Simulation summary

- AlInAuCuTe4 in No. 82, +0.8% biaxial strain parallel to (110): HISS calculated smallest direct gap 1.108 eV, energy relative to the unstrained cell 1.177 meV/atom, mean in-plane stress, positive in tension 0.786 GPa
- Fe6MnGe in No. 187, uniaxial strain ε = +3.6% along [11-20]: r2SCAN lattice constant c 4.215 Å, density 7.898 g/cm³, mean distance to the nearest neighbour 2.484 Å, shortest distance from Mn to its first shell of neighbours 2.506 Å, longest distance from Mn to its first shell of neighbours 2.904 Å, mean transverse strain -3.857 %